At the HSEsol level, the (110) surface of MnCo2Ga3 (P4/mmm) (5.9 Å film) shows a calculated band gap of 0.00 eV.
According to HSE06 hybrid DFT, Pd5Ni (P4/mmm) has a calculated band gap of 0.00 eV.
According to HSE06 hybrid DFT, the (001) surface of NbVSi (Pnma) (3.9 Å film) has a calculated band gap of 0.00 eV.
According to HISS, the (11-20) surface of InNiO3 (R3c) (10.4 Å film) has a calculated band gap of 1.09 eV.
According to HSE06 hybrid DFT, the (101) surface of Hf4ZnGa (P4/mcc) (6.1 Å film) has a calculated band gap of 0.00 eV.
According to r²SCAN+D3(BJ), Ca3In3Sn2 (Cmcm) has a calculated band gap of 0.00 eV.
At the HSE06 hybrid DFT level, the (0001) surface of MnNi3 (P6_3/mmc) (8.1 Å film) shows a calculated band gap of 0.00 eV. In the lab, bulk MnNi3 (ordered fcc, Pm-3m) shows a band gap of 0 eV (metallic, no gap).
According to HSE06 hybrid DFT, the (110) surface of LaZnSi (I41md) (7.5 Å film) has a calculated band gap of 0.00 eV.
At the GGA-PBEsol level, the (100) surface of La3IrPt2 (C2/m) (20.6 Å film) shows a calculated band gap of 0.00 eV.
At the r2SCAN meta-GGA level, the (11-20) surface of ordered Mg1.5Zn1.5La (R3m) (10.0 Å film) shows a calculated band gap of 0.00 eV.
According to GGA-PBEsol, Ba5BiSbO2 (Cm) has a calculated band gap of 0.96 eV.
According to HSE06 hybrid DFT, the (010) surface of Ti2TaNbO8 (Immm) (9.9 Å film) has a calculated band gap of 0.00 eV.
At the HSE06 hybrid DFT level, a sheet of NaSnBr3 (Cmc21) (1 layer) shows a calculated band gap of 3.08 eV.
At the HSE06 hybrid DFT level, the (110) surface of Ti6C3O2 (C2/m) (8.7 Å film) shows a calculated band gap of 0.00 eV.
At the HSE06 hybrid DFT level, the (10-11) surface of Ni3Sn2 (R-3m) (17.6 Å film) shows a calculated band gap of 0.00 eV.
According to HSE03, the (10-10) surface of Fe7Co2 (P-3m1) (3.4 Å film) has a calculated band gap of 0.00 eV.
At the DFT-LDA level, the (110) surface of VPdAu (I4mm) (5.8 Å film) shows a calculated band gap of 0.00 eV.
At the mBEEF level, the (10-10) surface of MgSc2SnO6 (P-3m1) (8.7 Å film) shows a calculated band gap of 1.95 eV.
At the PBEsol+DMFT level, Zr2TiN (Immm) shows a calculated band gap of 0.00 eV.
According to HSE06 hybrid DFT, the (100) surface of HfNi2B2 (I4/mmm) (10.2 Å film) has a calculated band gap of 0.00 eV.
According to r2SCAN meta-GGA, Ta2Pd (P4/nmm) has a calculated band gap of 0.00 eV.
According to DFT-LDA, Co3Si2Ge2 (Cm) has a calculated band gap of 0.00 eV.
At the r2SCAN meta-GGA level, O3-type NaTiS2 shows a calculated band gap of 0.00 eV.
At the rSCAN level, Ga2AlAs2Sb (Imm2) shows a calculated band gap of 0.80 eV.
At the HSE06 hybrid DFT level, the (11-20) surface of InAl3P2Sb2 (P3m1) (6.3 Å film) shows a calculated band gap of 1.26 eV.
At the HSE06 hybrid DFT level, the (110) surface of Y2NiF8 (C2/m) (16.5 Å film) (remark: doubtful: two programs disagree under PBEsol) shows a calculated band gap of 6.23 eV.
At the r²SCANh level, ordered Si2Se0.5S0.5 (P-1) shows a calculated band gap of 0.66 eV.
According to HSE06 hybrid DFT, the (010) surface of Fe2Pt3 (Fdd2) (9.7 Å film) has a calculated band gap of 0.00 eV.
According to DFT-LDA, a (110)-cut slab of RhPt4 (about 9 Å thick ({210} on the underlying cubic axes), with Pd for the outermost Pt) has a calculated band gap of 0.00 eV.
According to DD-PBE0, CaAlGaB2O7 (R3c) has a calculated band gap of 8.30 eV.
At the r2SCAN meta-GGA level, the (100) surface of Cd5S2Se3 (I-4m2) (6.3 Å film) shows a calculated band gap of 1.91 eV.
At the HSE06 hybrid DFT level, the (101) surface of V4CrIr5 (P4/mmm) (10.7 Å film) shows a calculated band gap of 0.00 eV.